Calculated properties

| Crystal | Symmetry | Theory | Total magnetic moment per atom [μB per atom] |
|---|---|---|---|
| Hg1 Pd2 Sr1 | Fm-3m | DFT-r2SCAN | 0.00 |